At the DFT (r2SCAN) level, ScRuSi (P6̄2m, no. 189) shows an ab-plane electron-phonon resistivity at room temperature of 441.7 μΩ-cm, a phonon contribution to the c-axis resistivity at room temperature of 38.13 μΩ-cm, an electron-phonon coupling parameter of 0.373 and a mean free path l_e of conduction electrons at room temperature of 3.723 nm.

At the DFT (r2SCAN) level, bismuth dioxide (BiO₂) (C2/c, no. 15) (+3% axial strain along [001] at fixed cross-section) shows a total (electronic + ionic) dielectric constant of 28.

According to DFT (PBEsol), Ca₆Al₃GaAs₈ (P1, no. 1) has a longitudinal acoustic velocity (polycrystalline average) of 4.943 km s⁻¹, an isotropic aggregate V_S of 2.847 km s⁻¹ and a Debye temperature from elastic wave velocities of 328.1 K.

At the DFT (r2SCAN) level, AuCu₃Zn₄ (P4/mmm, no. 123) shows a ΔE_f of -0.1 eV atom⁻¹.

According to SevenNet-0 (machine-learned potential), Pd3In (Pm-3m) (-0.8% uniaxial strain along [110]) has a strain energy E_s of 0.363 meV per atom and a tension-positive uniaxial stress of -0.902 GPa.

According to DFT (LDA), SrScPO (Pmc2₁, no. 26) (remark: doubtful) has a CBM effective mass of 0.88 m_0.

At the DFT (r2SCAN) level, InB₃P₂Sb₂ (Cmm2, no. 35) shows a cell volume per atom of 19 Å³/atom.

According to PBEsol+DMFT, Ta₂Co (I4/mcm, no. 140) (ε_biax = +2% in the (110) plane, all other strains zero) has a largest persistent d-electron local moment in the paramagnet of 0.100 μB, a highest instantaneous on-site magnetic moment of the d electrons of 1.446 μB and a mass enhancement factor of 1.081.

At the mBJ level, ordered Ba₀.₅Ca₀.₅As (P6̄m2, no. 187) shows a CBM effective mass of 0.27 m_0.

According to DFT (PBEsol), SrCa₂Ag₂Zn (C2/m, no. 12) has a cell volume per atom of 25 Å³/atom.

According to DFT (LDA), B2 RuHf (Pm-3m) has a density of states within about 0.4 eV of the Fermi energy of 0.290 states/eV per atom.

At the hybrid DFT (HSE06) level, SnMoS₄ (Cm, no. 8) ((100) plane strained biaxially by +1.5%) shows a density of states within about 0.2 eV of the Fermi energy of 0.238 states/eV per atom.

According to r²SCAN+SOC, Pd2Au2Zn (I4/mmm) has a cell volume per atom of 15 Å³/atom.

At the DFT (PBEsol) level, Ti6Sn2O (P-3m1) shows a B_0 of 139 GPa.

At the DFT (PBEsol) level, VRu₃ (Pmm2, no. 25) shows a cell volume per atom of 13 Å³/atom.

At the DFT (r2SCAN) level, CaTlSbCl₆ (P312, no. 149) shows a lattice parameter along the a axis of 7.057 Å, a lattice constant c of 6.820 Å, a ρ of 3.269 g/cc, a mean distance to the closest neighbouring atom of 2.739 Å and an average distance from Cl to its 2 nearest neighbors of 2.706 Å.

At the DFT (PBEsol) level, Pd₄Te (P4̄2₁c, no. 114) shows a cell volume per atom of 17 Å³/atom.

According to DFT (PBEsol), PdSi₂ (I4/mcm, no. 140) has a density of states within about 0.2 eV of the Fermi energy of 0.362 states/eV per atom, an arithmetic mean of the Voigt and Reuss shear moduli of 34.01 GPa, an isotropic Young's modulus in the Voigt–Reuss–Hill (VRH) scheme of 94.94 GPa, an elastic constant C11 of 273.1 GPa, an elastic constant C12 of 90.67 GPa and an elastic constant C13 of 102.0 GPa.

According to BEEF-vdW, NiAu4Ag (P4/mmm) (+4.5% shear strain between [100] and [001]) has a density of states within about 0.2 eV of the Fermi energy of 0.479 states/eV per atom, a strain energy E_s of 4.959 meV per atom and a tangential stress of 2.025 GPa.

At the AM05 level, MgScInGa (Pmmm, no. 47) shows a theoretical band gap of 0.0 eV.

According to DFT (r2SCAN), Ti₅Pd (Cmmm, no. 65) (uniaxial strain ε = +1% along [100]) has a softest optical mode frequency at q = 0 (negative if unstable) of 58.79 cm⁻¹.

At the PET-MAD-S 1.6 (machine-learned potential) level, A15 vanadium-gallium (strained +1.8% in shear between [110] and [001]) shows a softest optical mode frequency at q = 0 (negative if unstable) of 100.8 cm⁻¹.

According to DFT (PBEsol), BaCdPt2Ga (I-4m2) (remark: doubtful: it relaxed to a cell whose proportions differ from the given one's by over 8%) has a ΔE_f of -0.6 eV atom⁻¹.

At the r²SCAN-L level, NbRh2Cu (Fm-3m) shows a density of states within about 0.2 eV of the Fermi energy of 0.298 states/eV per atom and an average v_F of 4.362 10⁵ m/s.